Simulation summary

Compound	Space group	Method	Calculated direct band gap [eV]
PdNa₂H₄	I4/mmm	HSE12s	3.614